DFT results

Formula & Case & Method & Remark & Result \\
\hline
H-covered Ge(110) surface, apart from the reacting sites & reaction SnCl4(g) → SnCl3* + Cl* (dissociative adsorption) at two bonded surface atoms (bare Ge and bare Ge), 1.36 nm² cell & r²SCAN+rVV10 & - & difference in zero-point energy between the product and the separated reactants (product minus reactants) 0.03 eV \\
amorphous Si3N4 with 4.3 NH2 and 4.3 NH per nm² & etch step (*N)2Si(OH)2 + H2O(g) → (*N)Si(OH)3 + *NH (H2O breaking the Si-N back bond; once the site has reacted with 1 H2O), at the Si that starts bonded to O at 1.63, O at 1.66, N at 1.75 and N at 1.79 Å, whose 1.75 Å bond breaks, 1.16 nm² cell & r²SCAN+rVV10 & its edge-sharing tetrahedra may be unusually reactive; one patch of a glass that a learned potential made; one site of one small amorphous model; the surface is metastable, as it has a lower form & ΔE$_{ZPE}$ for forming the product from the separated reactants 0.15 eV \\
H-Si(100) surface (2×1, 1 H on each dimer atom) & etch step (*Si)2(*SiH)SiH + H(g) → (*Si)(*SiH)SiH2 + *Si (H• breaking the Si-Si back bond; doped with As; As in place of a subsurface Si, two bonds from the site), 1.18 nm² cell & r²SCAN+rVV10 & a state is metallic, and so sensitive to the k-mesh; for very heavy doping, and the dopant's effect is uncertain by about 0.1 eV & ΔE$_{ZPE}$ for forming the product from the separated reactants 0.19 eV \\
α-Al$_2$O$_3$(0001), hydroxylated, 15.3 bridging OH groups/nm² & reaction O-H* + O-Co(C5H5)* → (O)2Co* + CpH (later ligand exchange; following O-H* + CoCp2 → O-Co(C5H5)* + CpH; the grafted Co is bonded to one O and two OH of the surface), 1.37 nm² cell & r²SCAN+rVV10 & its electronic state is in doubt; the initial surface has a lower form; the reference surface isn't in its lowest form; the surface rearranged as it relaxed & ZPE correction to the reaction energy, with separated products as the final state -0.05 eV \\
bare bixbyite In2O3(111) & ligand transfer O* + SiF4 → O-SiF3* + F*, which hands F to a top In atom (originally bonded to 5 O), 1.78 nm² cell & r²SCAN+rVV10 & the ligand ends on another atom & reaction ZPE change, ΔZPE_rxn (product minus separated reactants) 0.01 eV \\
BPSG oxide with atomic ratios B/Si = 3/14 and P/Si = 2/14 (simulation cell Si$_{28}$B$_6$P$_4$O$_{75}$) & reaction P=O + H2O → P(OH)-OH of one molecule with one P=O bond, at one 1.45 Å bond picked for a low transition state, with the attacked P bonded to 4 O, and the double bond's O to 1 P & r²SCAN+rVV10 & the glass is a bond-switching model & ZPE correction to the reaction energy (from the gas-phase molecule and pristine glass) 0.16 eV \\
hydroxylated α-cristobalite SiO$_2$(101) with 4.9 single silanols per nm² & reaction Ge-O-H* + Hf(NMe2)4 → Ge-O-Hf(NMe2)3* + HNMe2 (next cycle's ligand exchange; following O-H* + GeCl4 → O-GeCl3* + HCl and then O-GeCl3* + H2O → O-GeCl2(OH)* + HCl and then O-GeCl2(OH)* + H2O → O-GeCl(OH)2* + HCl and then O-GeCl(OH)2* + H2O → O-Ge(OH)3* + HCl; the grafted Ge is bonded to one O of the surface), 1.63 nm² cell & r²SCAN+rVV10 & other bonds change too & change in zero-point energy from the separated reactants to the separated products 0.02 eV \\
H/Si$_{0.5}$Ge$_{0.5}$(100)-(2×1) at a coverage of one H on each dimer atom & etch step (*Ge)(*GeH)(*Si)SiH + H(g) → (*GeH)(*Si)SiH2 + *Ge• (H• breaking the Si-Ge back bond, from the Si side), at a site with one Si that starts bonded to H at 1.49, Si at 2.36, Ge at 2.40 and Ge at 2.45 Å, whose 2.40 Å bond breaks, 1.22 nm² cell & r²SCAN+rVV10 & one random arrangement of the alloy & ΔE$_{ZPE}$ for forming the product from the separated reactants 0.19 eV \\
amorphous Hf$_2$Si$_2$O$_5$N$_2$ network & reaction Si-O + HF → Si-F + H-O of one molecule with one Si-O bond, at one 1.64 Å bond picked for a low transition state and for a low product, with the attacked Si bonded to 3 O and 1 N, and the leaving O to 1 Si and 2 Hf at angles of 90° and 138° to the bond & r²SCAN+rVV10 & a learned potential made the glass; other bonds change too; the attacked bond doesn't fully break & ZPE correction to the reaction energy (from the gas-phase molecule and pristine glass) 0.09 eV \\
Si(001)-2×1 surface with a single subsurface C atom beneath the reactive site, otherwise clean & reaction Cl* + H* → HCl(g) (recombinative desorption) at neighbouring atoms of two dimers in one row (Si-Cl and Si-H), 2.36 nm² cell & r²SCAN+rVV10 & a bare dimer is flat rather than buckled in some state; a state with two lone dangling bonds may have a lower, spin-polarized form & ZPE correction to the reaction energy, with separated products as the final state -0.09 eV \\
(0001)-oriented rhenium with a clean surface & etch step CCl4(g) → CCl3 (on 2 Re) + Cl (on 3 Re), where the CCl3 is held only through its Cl, with no bond from its C to the surface (CCl4 breaking its C-Cl bond), 1.05 nm² cell & r²SCAN+rVV10 & a far lower form of the product probably exists & reaction ZPE change, ΔZPE_rxn (product minus separated reactants) -0.06 eV \\
clean GaAs(001) beta2(2x4) & reaction 2 P (top layer) → P2(g) + a dimer vacancy (desorption of a group V dimer) at the two atoms of one dimer (bare P and bare P), the dimer is a top one, 2.55 nm² cell & r²SCAN+rVV10 & - & ZPE correction to the reaction energy, with separated products as the final state -0.06 eV \\
OH-terminated amorphous InGaZnO$_4$ (6.9 OH/nm²) & reaction O-H* + O-SiHCl2* → (O)2SiHCl* + HCl (later ligand exchange; following O-H* + SiHCl3 → O-SiHCl2* + HCl; the grafted Si is bonded to one O of the surface), 1.16 nm² cell & r²SCAN+rVV10 & may be largely strain; one patch of a glass that a learned potential made & ZPE correction to the reaction energy, with separated products as the final state -0.11 eV \\
clean Si(001)-(2×1) under +3.0% biaxial strain & reaction Sn (adatom) + Si (top layer) → Sn (top layer) + Si (adatom) (an adatom's exchange into the top layer), 2.51 nm² cell & r²SCAN+rVV10 & - & zero-point correction to ΔE$_{rxn}$ 0.00 eV \\
amorphous SiCN:H with a hydrogen content of 39 at.% (simulation cell Si$_{36}$N$_{22}$C$_{28}$H$_{54}$) & reaction Si-N + CH3OH → Si-OCH3 + H-N of one molecule with one Si-N bond, at one 1.76 Å bond picked as typical, with the attacked Si bonded to 4 N, and the leaving N to 1 H and 2 Si at angles of 112° and 113° to the bond & r²SCAN+rVV10 & the glass is a bond-switching model; other bonds change too & ZPE correction to the reaction energy (from the gas-phase molecule and pristine glass) 0.19 eV \\
bare m-HfO$_2$($\bar{1}$11) & reaction HfCp(NMe2)3 → Hf(C5H5)(NMe2)2* + NMe2* (dissociative adsorption), 1.31 nm² cell & r²SCAN+rVV10 & - & difference in zero-point energy between the product and the separated reactants (product minus reactants) 0.00 eV \\